DFT results

Within r²SCAN, a Zn atom (bonded to 3 O and 1 H; to 4 O without the defect; 1.65 Å from the defect) at an O vacancy holding one H (charge -1; as H on metal; the missing O was bonded to 3 In and 1 Zn; nearest metals Zn at 1.6 Å, In at 2.0 Å, In at 2.3 Å, In at 2.5 Å and Ga at 3.6 Å) in amorphous InGaZnO4 (remark: not checked against measurements; a learned potential made the glass; metals trap two of the electrons, and in HSE06 such forms are almost never as stable as charge +1; without the cell's charged background, about 0.2 eV higher per unit of positive charge; with the core hole its sign may differ) is found to have a Zn 1s binding energy shift in the initial-state approximation, relative to the Zn mean in the pristine film of 0.47 eV and an initial-state Zn 1s core-level binding energy shift relative to the same atom in the defect-free structure of 0.43 eV.